DFT results

crystal & symmetry & method & result \\
\hline
Li5Tl3Br12 & P1 & r2SCAN+rVV10 & computed band gap 1.7 eV \\
CaLa$_{2}$C & R$\bar{3}$m & DFT (PBE) & volume 31 Å³ per atom \\